DFT (r2SCAN) run on HfRhGa [P-62m], (10-10) surface, ending in half a plane of Ga over Rh finished: electron work function = 4.31 eV
DFT (r2SCAN) run on Au₂InGa₂ [P6₃/mmc, hexagonal], (10-11) surface, top layer Au, then Ga finished: electron work function = 4.29 eV
DFT (r2SCAN) run on NiPt3 [I4/mmm], (001) surface, ending in 2 Pt over NiPt finished: electron work function = 5.64 eV
DFT (r2SCAN) run on ZrRhGa [P-62m, hexagonal], (10-10) surface, top layer Ga, then Rh finished: electron work function = 4.58 eV